DFT results

Formula  Space group  System  Functional  Remark  Result
monoclinic hafnium oxide  -  interstitial F neighboring interstitial H, charge 0, atom: F with 3 Hf at 2.11 to 2.46 Å and 6 O at 2.24 to 2.57 Å, part of the defect  PBEsol ΔSCF on r²SCAN geometries  such values missed their lab check, which had only other elements  F 1s core-level shift with respect to F_O in the +1 charge state -1.77 eV
one Ta atom on defect-free freestanding single-layer 1H-MoS₂  -  -  HSE06+rVV10 on r²SCAN+rVV10 geometries  the same calculation in r2SCAN+rVV10 missed its lab check; a lower state that displaces an atom of the sheet isn't counted  E_bind at the most favourable binding site, free-atom reference, positive when bound 3.42 eV
gaseous TaClBr2  -  name: dibromochlorotantalum  ωB97M-V//ωB97X-D3(BJ)  a ground state's spin is unsure  ΔE_relax (cation, neutral geometry → cation geometry) -0.28 eV; negative-ion energy change on relaxing from the neutral's geometry -0.23 eV
clean Mo(110)  -  reaction C4H10N* → C4H9* + HN* at a full inhibitor layer of butylamine (bound by BuNH2 → C4H10N* + ½ H2; 5.9 per nm²), cell footprint 1.54 nm²  transition-state theory on rev-vdW-DF2//r²SCAN+rVV10  r2SCAN+rVV10 missed its lab check on layers' densities and losses; the products may lie far above their lowest places; with estimated vibrations  lg(k_rev/s⁻¹), T = 250 °C -0.9
monoclinic zirconia  P2₁/c  H replacing O, O site with CN = 3, q = +1, excl. free-carrier scattering, direction-averaged  HSE06 (partly with r²SCAN force constants) + T-matrix and Boltzmann transport  the same calculation in r2SCAN missed its lab check on dopants that give free carriers; the defect's scattering is probably a little low; the host's anharmonic force constants fit less well than usual  κ_ph (T = 300 K, n_def = 1 × 10¹⁷ cm⁻³) 11.1 W/m-K; lattice component of the thermal conductivity at 300 K with 1 × 10¹⁸ defects per cm³ 11.1 W/m-K; lattice thermal conductivity at 300 K for a defect concentration of 1 × 10¹⁹ cm⁻³ 11.0 W/m-K; κ_L at 300 K with 1 × 10²⁰ defects/cm³ 10.6 W/m-K; κ_L at 300 K with 1 × 10²¹ defects/cm³ 8.13 W/m-K
amorphous Ga-Zn oxide (Ga:Zn = 1:2)  -  Ga atom (bonded to 4 O; 3.11 Å from the defect) at an O vacancy (charge +2; the missing O was bonded to 4 Zn; nearest metals Zn at 2.2 Å, Zn at 2.6 Å, Zn at 3.0 Å, Ga at 3.1 Å and Zn at 3.2 Å)  r²SCAN  such values missed their lab check; a learned potential made the glass  ⁷¹Ga quadrupole coupling C_Q (eQV_zz/h) 18.5 MHz; electric-field-gradient (EFG) asymmetry η 0.63
MFM capacitor at V = 0 (film: Pca21 Hf₀.₅Zr₀.₅O₂ (001), both electrodes: Mo (110))  -  8 cation planes thick, ordered alloy, bcc Mo strained to fit the film, abrupt single-domain model, polarization counted from cubic fluorite, with 1/2 O removed and 1/2 N added for each outermost cation at its top interface, polarized toward the top interface  r²SCAN+rVV10  not checked against measurements  out-of-plane electric field in the film (negative when opposite to the polarization) -1.6 MV/cm
clean Ge(001)-2×1 terminated by a monolayer of Si  -  reaction SiH2Cl2(g) → SiH2Cl* + Cl* (dissociative adsorption; the two halves go to the two atoms of one dimer) at whichever two nearby dimer atoms give the lowest path (bare Si and bare Si), cell cross-section 2.56 nm² parallel to the surface  RPBE//r²SCAN+rVV10  not checked against measurements  E_ads before reaction (negative = bound) 0.16 eV; product energy referenced to the separated reactants -1.52 eV; energy change from the separated reactants to the product, at the best site located -1.51 eV
the gas-phase reaction TaF5(C2H4) → TaF5 + C2H4  -  -  a collision-limit estimate on CCSD(T)//PBE0-D3(BJ)  not checked against measurements  log10 k_∞ (s⁻¹), upper bound, 200 °C 12.8
Zn in place of one Si atom in the top plane of the Ru/Si-terminated CsCl-type RuSi(110) surface  -  -  BEEF-vdW on rescaled rev-vdW-DF2 geometries  the same calculation in rev-vdW-DF2 missed its lab check on pure metals  substitution energy of Zn for Si relative to bulk Zn and bulk Si 0.40 eV; E_seg (vs. equivalent site 4.2 Å deep, negative when this site is preferred) -0.34 eV
Σ49 (853)[-111] symmetric tilt grain boundary in fcc Cu  -  -  r²SCAN + Landauer transport  this method missed its lab check  resistance-area product 0.164 fΩ m²; mean electron reflectance 15.8 %; Landauer conductance divided by cross-sectional area 0.9584 ×10¹⁵ S/m²
ZnInGaO₄ (indium gallium zinc oxide)  R3m  Mg replacing In  HSE  -  d_min(Mg–O), q = +1 2.01 Å; off-center distance of the Mg dopant, charge state +1 0.24 Å; d_min(Mg–O), q = -1 2.16 Å; off-center distance of the Mg dopant, charge state -1 0.00 Å
gas-phase reaction Cu(hfac)(cod) → Cu(hfac) + cod  -  cod: 1,5-cyclooctadiene, hfac: hexafluoroacetylacetonate  optB88-vdW//PBE0-D3(BJ)  not checked against measurements  molar reaction enthalpy at 298 K 193.7 kJ/mol
clean Ru(0001)  -  reaction [C4H7O]* + Ru(chd)(CO)3 → [C4H7O]Ru(chd)(CO)2* + CO (Ru(chd)(CO)3 = tricarbonyl(1,3-cyclohexadiene)ruthenium) at a full inhibitor layer of butanal (bound by butanal → C4H7O* + ½ H2; 3.8 per nm²), cell footprint 1.57 nm²  rev-vdW-DF2//r²SCAN+rVV10  not checked against measurements; an unconfirmed saddle  E_TS relative to the separated reactants 1.99 eV; barrier height measured from the adsorbed state 2.62 eV
cubic diamond (carbon)  -  interstitial Li, [defect] = 1×10²⁰ cm⁻³, q = -1, ignoring scattering from mobile carriers  PBEsol (partly with r²SCAN force constants) + T-matrix and Boltzmann transport  the same calculation in r2SCAN missed its lab check on dopants that give free carriers; from a small supercell, whose images affect the defect strongly  reduction in lattice thermal conductivity at 300 K 63 %; added lattice thermal resistivity Δ(1/κ_L) at 300 K 0.73 m K/kW
hydroxylated α-Al₂O₃(0001) surface (15.3 bridging OH nm⁻²)  -  reaction O-H* + O-Co(C5H5)* → (O)2Co* + CpH (later ligand exchange; following O-H* + CoCp2 → O-Co(C5H5)* + CpH; the grafted Co is bonded to one O and two OH of the surface), cell cross-section 1.37 nm² parallel to the surface  HSE06-D3(BJ)//r²SCAN+rVV10  r2SCAN+rVV10 missed its lab check on barriers; a spin crossing wasn't calculated; the reference surface isn't in its lowest form; the surface rearranged as it relaxed  activation barrier from the start of the path 1.53 eV; E_a,rev (from adsorbed products) 0.35 eV; maximum uphill energy along the full pathway through desorption, from any state to any later one 2.55 eV